hybrid DFT (HSE06) gives TaScO4 (space group No. 1) an energy relative to the P2/c order of 44.85 meV/atom. rVV10 gives C5H5NTe3 (space group No. 2) (at 3 GPa) (remark: doubtful: the gap is so narrow that the bands may be crossed or inverted) a computed smallest direct gap of 0.163 eV. LAK predicts that Na2SiAsP (space group Ima2) (remark: doubtful: it includes the strain energy of another functional's geometry) has a formation energy of -0.47 eV per atom. DFT (PBEsol) predicts that SnNi6Fe5 (space group No. 12) has a volume of 11.4 Å³ per atom.